Computed values

monoclinic ZrO₂, Ge incorporated on the Zr sublattice neighboring C incorporated on the O sublattice, charge -1, spin 1/2, on the O site with 4 Zr at a mean 2.21 Å, about C1 symmetry, nucleus: O with 3 Zr at 2.05 to 2.17 Å, 3.09 Å from the atom with the most spin; r2SCAN on HSE06 geometries (remark: this charge is never the stable one); nuclear quadrupole coupling constant of ¹⁷O: -0.63 MHz; local spin population from Voronoi analysis: 0.025 electrons
tetragonal SrTiO₃, Mo incorporated on the Ti sublattice, charge +1, spin 1/2, about C1 symmetry, nucleus: O with 1 Ti at 1.93 Å, 1 Mo at 2.00 Å and 2 Sr at 2.70 to 2.76 Å, 2.0 Å from the atom with the most spin; r2SCAN on HSE06 geometries (remark: some of the distortion may be the host's own); nuclear quadrupole coupling constant of ¹⁷O: -1.61 MHz; local spin population from Voronoi analysis: 0.039 electrons
cubic Y₂O₃, Ge incorporated on the Y sublattice, charge 0, spin 1/2, on the Y site with 6 O at a mean 2.28 Å, about C3 symmetry, nucleus: O with 3 Y at 2.17 to 2.23 Å, 2.62 Å from the atom with the most spin, mean of 3 alike; r2SCAN on HSE06 geometries (remark: this charge is never the stable one); nuclear quadrupole coupling constant of ¹⁷O: -1.98 MHz; local spin population from Voronoi analysis: 0.067 electrons
monoclinic HfO2 in P21/c, Sr on Hf's site next to a vacancy of O, charge -1, spin 1/2, on the O site with 3 Hf at a mean 2.08 Å, about C1 symmetry, nucleus: O with 3 Hf at 2.05 to 2.16 Å, 3.72 Å from the atom with the most spin; r2SCAN on HSE06 geometries; nuclear quadrupole coupling constant of ¹⁷O: 1.38 MHz; local spin population from Voronoi analysis: 0.040 electrons
bixbyite In₂O₃ in Ia3̄, No. 206, F at an interstitial site neighboring Zn incorporated on the In sublattice, charge -1, spin 1/2, on the In site with 6 O at a mean 2.18 Å, about C1 symmetry, nucleus: O with 1 Zn at 2.01 Å and 2 In at 2.20 to 2.27 Å, with the most spin; r2SCAN on HSE06 geometries; nuclear quadrupole coupling constant of ¹⁷O: -12.3 MHz; local spin population from Voronoi analysis: 0.807 electrons
zircon-type HfSiO₄, La incorporated on the Hf sublattice, charge +1, spin 1, about C1 symmetry, nucleus: O with 1 Si at 1.65 Å and 1 Hf at 2.09 Å, with the most spin, mean of 2 alike; r2SCAN on HSE06 geometries (remark: the defect's images may have set the spin's place); nuclear quadrupole coupling constant of ¹⁷O: -7.77 MHz; local spin population from Voronoi analysis: 0.495 electrons
wurtzite ZnO in P63mc, Rh on Zn's site, charge 0, spin 3/2, about C3v symmetry, nucleus: O with 3 Zn at 1.96 Å and 1 Rh at 2.12 Å, 2.12 Å from the atom with the most spin, mean of 3 alike; r2SCAN on HSE06 geometries; nuclear quadrupole coupling constant of ¹⁷O: -0.42 MHz; local spin population from Voronoi analysis: 0.157 electrons
alpha-Al₂O₃ in R3̄c, No. 167, Au incorporated on the Al sublattice, charge -1, spin 1/2, about C1 symmetry, nucleus: O with 3 Al at 1.82 to 1.95 Å and 1 Au at 2.28 Å, 2.28 Å from the atom with the most spin; r2SCAN on HSE06 geometries; nuclear quadrupole coupling constant of ¹⁷O: 1.85 MHz; local spin population from Voronoi analysis: 0.100 electrons
zircon (ZrSiO₄), La incorporated on the Zr sublattice, charge 0, spin 1/2, about C1 symmetry, nucleus: O with 1 Si at 1.66 Å and 2 Zr at 2.21 to 2.30 Å, 2.27 Å from the atom with the most spin; PBEsol on HSE06 geometries (remark: the defect's images may have set the spin's place; the sign means little, as η is near 1); nuclear quadrupole coupling constant of ¹⁷O: 3.38 MHz
rutile (TiO₂), W incorporated on the Ti sublattice, charge 0, spin 1, about Cs symmetry, nucleus: O with 2 Ti at 1.96 to 2.02 Å and 1 W at 1.98 Å, 3.47 Å from the atom with the most spin, mean of 2 alike; r2SCAN on HSE06 geometries; nuclear quadrupole coupling constant of ¹⁷O: -1.48 MHz; local spin population from Voronoi analysis: 0.042 electrons
ordered Hf₀.₅Zr₀.₅O₂ in Pc, No. 7, Sc incorporated on the Hf sublattice, polar orthorhombic phase, Hf and Zr in alternate (001) planes, charge 0, spin 1/2, about C1 symmetry, nucleus: O with 1 Hf at 2.02 Å, 1 Zr at 2.12 Å and 1 Sc at 2.16 Å, 2.69 Å from the atom with the most spin; DD-PBE0 on HSE06 geometries (remark: a lower, rearranged state exists; the sign means little, as η is near 1); nuclear quadrupole coupling constant of ¹⁷O: -0.80 MHz
β-Ga2O3 in C2/m, Be on Ga's site next to Fe on Ga's site, charge -1, spin 5/2, on the Ga site with 4 O at a mean 1.84 Å and the Ga site with 6 O at a mean 2.00 Å, about C1 symmetry, nucleus: O with 3 Ga at 1.86 to 2.08 Å and 1 Fe at 2.07 Å, 2.07 Å from the atom with the most spin; r2SCAN on HSE06 geometries; nuclear quadrupole coupling constant of ¹⁷O: -2.50 MHz; local spin population from Voronoi analysis: 0.089 electrons
MgO, Mg vacancy neighboring Ga incorporated on the Mg sublattice, charge 0, spin 1/2, about Cs symmetry, nucleus: O with 6 Mg at 2.08 to 2.14 Å, 2.94 Å from the atom with the most spin, mean of 2 alike; r2SCAN on HSE06 geometries (remark: HSE06, which gave the structure, may spread the hole too far); nuclear quadrupole coupling constant of ¹⁷O: -0.68 MHz; local spin population from Voronoi analysis: 0.032 electrons
quartz (SiO₂) in P3₂21, No. 154, S incorporated on the O sublattice neighboring C incorporated on the Si sublattice, charge -1, spin 1/2, about C1 symmetry, nucleus: O with 1 C at 1.33 Å and 1 Si at 1.60 Å, 1.33 Å from the atom with the most spin; r2SCAN on HSE06 geometries (remark: a lower, rearranged state exists); nuclear quadrupole coupling constant of ¹⁷O: -10.1 MHz; local spin population from Voronoi analysis: 0.082 electrons
α-quartz GeO₂ in P3₁21, No. 152, Ge vacancy neighboring Hf incorporated on the Ge sublattice, charge -1, spin 1/2, about C1 symmetry, nucleus: O with 1 Ge at 1.70 Å and 1 Hf at 2.02 Å, part of the defect, 3.42 Å from the atom with the most spin; r2SCAN on HSE06 geometries; nuclear quadrupole coupling constant of ¹⁷O: -6.27 MHz; local spin population from Voronoi analysis: 0.000 electrons